Calculated properties

Crystal  Space group  System  Method  Remark  Result
GdCo2B2  -  (101) surface slab, thickness ≈ 10 Å, Pt substituted for the outermost Co  BEEF-vdW  -  net spin moment 1.43 μB/atom
cubic Laves phase YbIr2  -  Ir_Yb^{0} center, calculated in a cell of 24 atoms  r2SCAN-L  -  electronic density of states near the Fermi level (within about 0.4 eV) 0.977 states/eV per atom
FeNi4  R-3m  -  r²SCAN  -  unit cell dimension a 2.477 Å; unit cell dimension c 30.44 Å
InAl4P3Sb2  R3m  Ga_In center, 1 out of 4  HSE  -  calculated largest energy gap near the Fermi level 1.146 eV; calculated E_LUMO − E_HOMO 1.146 eV
damiaoite (PtIn2)  -  Co_Pt center, 1 out of 8  optB88-vdW  doubtful: it includes the strain energy of another functional's geometry  substitution energy E_sub 1.63 eV
Ti7WO16  P1  -  r²SCAN  -  enthalpy of formation -3.15 eV/atom
Sr4HgSn2  R-3m  Bi_Sn center, 1 out of 8  HSE  -  maximum local spin moment 0.055 Bohr magnetons
UV2O6  P-31m  -  rVV10+U  doubtful  electronic density of states near the Fermi level (within about 0.4 eV) 0.470 states/eV per atom; spin polarisation of the electronic states near the Fermi level 95.05 %